DFT results

Zn2SnAs2Te [P3m1] by r2SCAN+rVV10 -> volume per atom 26.0 Å³ per atom